First-principles data

a-InGaO (In:Ga = 1:1), H atom (neighbours Ga at 1.77 Å (which has 4 O), In at 2.14 Å (5 O), In at 2.30 Å (6 O); nearest O at 2.39 and 2.44 Å) at interstitial H (charge -1; as H on metal; nearest metals Ga at 1.8 Å, In at 2.1 Å, In at 2.3 Å, In at 3.0 Å and Ga at 3.3 Å) / r²SCAN (remark: such values missed their lab check, which had only other elements; a learned potential made the glass; usually not the lowest form at this charge) / quadrupole coupling C_Q of ²H: 0.032 MHz / field-gradient asymmetry η: 0.80
amorphous In-Ga-Zn oxide (In:Ga:Zn = 1:4:1), H atom (neighbours Ga at 1.55 Å (which has 3 O), Ga at 2.16 Å (5 O); nearest O at 2.58 and 2.63 Å) at an O vacancy holding one H (charge +1; as H on metal; the missing O was bonded to 1 In and 3 Ga; nearest metals Ga at 1.9 Å, Ga at 2.1 Å, Ga at 2.5 Å, In at 2.5 Å and Ga at 3.2 Å) / r²SCAN (remark: such values missed their lab check, which had only other elements; a learned potential made the glass) / quadrupole coupling C_Q of ²H: 0.088 MHz / field-gradient asymmetry η: 0.06
a-InZnO (In:Zn = 1:5), H atom (neighbours Zn at 1.71 Å (which has 4 O), In at 1.90 Å (4 O); nearest O at 2.39 and 2.54 Å) at interstitial H (charge -1; as H on metal; nearest metals Zn at 1.7 Å, In at 1.9 Å, In at 2.8 Å, Zn at 2.8 Å and Zn at 2.9 Å) / HSE06 on r2SCAN geometries (remark: such values missed their lab check, which had only other elements; a learned potential made the glass; usually not the lowest form at this charge) / quadrupole coupling C_Q of ²H: 0.059 MHz / field-gradient asymmetry η: 0.22
a-GaZnO (Ga:Zn = 5:1), H atom (neighbours Ga at 1.66 Å (which has 3 O), Ga at 1.77 Å (3 O); nearest O at 2.55 and 2.65 Å) at an O vacancy holding one H (charge +1; as H on metal; the missing O was bonded to 3 Ga and 1 Zn; nearest metals Ga at 1.7 Å, Ga at 2.1 Å, Ga at 2.3 Å, Zn at 2.8 Å and Ga at 3.5 Å) / r²SCAN (remark: such values missed their lab check, which had only other elements; a learned potential made the glass) / quadrupole coupling C_Q of ²H: 0.070 MHz / field-gradient asymmetry η: 0.32
a-GaZnO (Ga:Zn = 1:1), H atom (of a hydroxyl; nearest O at 0.993 and 1.69 Å; its O has Zn at 1.91 Å (which has 4 O), Zn at 1.99 Å (4 O), Ga at 2.35 Å (5 O)) at interstitial H (charge +1; as a hydroxyl; nearest metals Zn at 2.2 Å, Zn at 2.5 Å, Ga at 2.7 Å, Zn at 2.7 Å and Ga at 2.8 Å) / HSE06 on r2SCAN geometries (remark: such values missed their lab check, which had only other elements; a learned potential made the glass; includes a lasting rearrangement of the glass) / quadrupole coupling C_Q of ²H: 0.210 MHz / field-gradient asymmetry η: 0.07
a-InGaO (In:Ga = 1:2), H atom (neighbours Ga at 1.56 Å (which has 4 O); nearest O at 2.56 and 2.59 Å) at an O vacancy holding one H (charge -1; as H on metal; the missing O was bonded to 1 In and 2 Ga; nearest metals Ga at 1.6 Å, In at 1.7 Å, Ga at 2.1 Å, Ga at 3.2 Å and Ga at 3.8 Å) / LAK on r2SCAN geometries (remark: such values missed their lab check, which had only other elements; a learned potential made the glass; metals trap two of the electrons, and in HSE06 such forms are almost never as stable as charge +1) / quadrupole coupling C_Q of ²H: 0.080 MHz / field-gradient asymmetry η: 0.03
amorphous Ga-Zn oxide (Ga:Zn = 2:1), H atom (neighbours Ga at 1.55 Å (which has 3 O), Ga at 2.17 Å (4 O); nearest O at 2.42 and 2.63 Å) at an O vacancy with one H 3.4 Å away (charge +1; as H on metal; the missing O was bonded to 2 Ga and 1 Zn; the metals nearest to the vacant site are Ga at 1.7 Å, Ga at 2.0 Å, Zn at 2.1 Å, Ga at 3.3 Å and Zn at 3.4 Å) / HSE06 on r2SCAN geometries (remark: such values missed their lab check, which had only other elements; a learned potential made the glass) / quadrupole coupling C_Q of ²H: 0.074 MHz / field-gradient asymmetry η: 0.17
a-InZnO (In:Zn = 2:1), H atom (neighbours Zn at 1.62 Å (which has 3 O), Zn at 1.67 Å (3 O); nearest O at 2.72 and 2.77 Å) at interstitial H (charge -1; as H on metal; nearest metals Zn at 1.6 Å, Zn at 1.7 Å, In at 2.9 Å, In at 3.3 Å and Zn at 3.6 Å) / LAK on r2SCAN geometries (remark: such values missed their lab check, which had only other elements; a learned potential made the glass; usually not the lowest form at this charge; includes a lasting rearrangement of the glass; the sign means little, as η is near 1) / quadrupole coupling C_Q of ²H: 0.051 MHz / field-gradient asymmetry η: 0.90
non-crystalline In–Ga–Zn oxide with [In]:[Ga]:[Zn] = 1:1:2, H atom (neighbours Zn at 1.66 Å (which has 3 O), Zn at 1.81 Å (3 O); nearest O at 2.61 and 2.87 Å) at an O vacancy holding one H (charge +1; as H on metal; the missing O was bonded to 1 In and 2 Zn; nearest metals Zn at 1.9 Å, Zn at 1.9 Å, In at 2.8 Å, Ga at 3.2 Å and Ga at 3.4 Å) / r²SCAN (remark: such values missed their lab check, which had only other elements; a learned potential made the glass; the sign means little, as η is near 1) / quadrupole coupling C_Q of ²H: 0.038 MHz / field-gradient asymmetry η: 0.90
non-crystalline In–Ga–Zn oxide with [In]:[Ga]:[Zn] = 1:3:6, H atom (of a hydroxyl; nearest O at 0.976 and 1.94 Å; its O has Ga at 1.96 Å (which has 5 O), Zn at 2.00 Å (4 O)) at interstitial H (charge +1; as a hydroxyl; nearest metals Ga at 2.4 Å, Zn at 2.6 Å, Zn at 2.6 Å, Ga at 2.8 Å and Zn at 3.1 Å) / HSE06 on r2SCAN geometries (remark: such values missed their lab check, which had only other elements; a learned potential made the glass) / quadrupole coupling C_Q of ²H: 0.265 MHz / field-gradient asymmetry η: 0.03
amorphous In-Ga-Zn oxide (In:Ga:Zn = 2:1:1), H atom (neighbours Ga at 1.61 Å (which has 5 O); nearest O at 2.53 and 2.60 Å) at interstitial H (charge -1; as H on metal; nearest metals Ga at 1.6 Å, In at 2.6 Å, Ga at 2.7 Å, Zn at 2.7 Å and Ga at 2.8 Å) / HSE06 on r2SCAN geometries (remark: such values missed their lab check, which had only other elements; a learned potential made the glass; usually not the lowest form at this charge) / quadrupole coupling C_Q of ²H: 0.059 MHz / field-gradient asymmetry η: 0.10
non-crystalline In–Ga–Zn oxide with [In]:[Ga]:[Zn] = 2:3:1, H atom (neighbours Zn at 1.65 Å (which has 4 O), Ga at 1.69 Å (4 O); nearest O at 2.35 and 2.46 Å) at interstitial H (charge -1; as H on metal; nearest metals Zn at 1.6 Å, Ga at 1.7 Å, Ga at 3.2 Å, Ga at 3.5 Å and Zn at 3.6 Å) / HSE06 on r2SCAN geometries (remark: such values missed their lab check, which had only other elements; a learned potential made the glass; usually not the lowest form at this charge) / quadrupole coupling C_Q of ²H: 0.091 MHz / field-gradient asymmetry η: 0.14